Zr5AuSb3 [P63/mcm] / DFT (r2SCAN) / shear modulus: 68 GPa / Young's modulus: 172 GPa
brannerite-type MnV2O6 [C2/m] / r2SCAN+U / shear modulus: 47 GPa / Young's modulus: 117 GPa
monoclinic Ta6NbW3 [P21/m, no. 11] / DFT (r2SCAN) / shear modulus: 69 GPa / Young's modulus: 187 GPa
tetragonal Hf4RhCu [P4/mmm, no. 123] / r2SCAN+rVV10 / shear modulus: 63 GPa / Young's modulus: 165 GPa
cubic Zr31GeN32 [Pm-3m, no. 221] / DFT (r2SCAN) / shear modulus: 157 GPa / Young's modulus: 390 GPa
orthorhombic MnNi2 [Immm, no. 71] / DFT (r2SCAN) / shear modulus: 82 GPa / Young's modulus: 211 GPa
tetragonal NbCuSi2 [P4/nmm, no. 129] / DFT (r2SCAN) / shear modulus: 115 GPa / Young's modulus: 283 GPa
cubic Mn9Co7 [Pm-3m, no. 221] / DFT (r2SCAN) / shear modulus: 106 GPa / Young's modulus: 263 GPa